r2SCAN+rVV10 run on Fm-3m TiN(100) on P-6m2 InSe(0001) finished: shortest interatomic distance across the interface = 3.02 Å, interfacial dipole = -1.33 eV
r2SCAN+rVV10 with HSE06 band edges run on C2/m CuAl(11-2) on R-3m RbYS2(10-14) (remark: this method failed a lab check: a barrier's change between two metals on one substrate) finished: barrier height ΦBn = 0.771 eV, barrier height ΦBp = 2.45 eV
r²SCAN run on anti-CdI2-type tantalum hemicarbide finished: energy released upon reaction with solid Ni = 0.24 eV per Ni atom, first-stage gravimetric Ni uptake capacity = 31.4 %
r2SCAN+rVV10 run on Li(100) [Im-3m] on top of Pd₂B(010) [Pnnm] finished: W_sep = 2.83 J m⁻², shortest interatomic distance across the interface = 2.34 Å, ΔΦ (film relative to the substrate) = -1.60 eV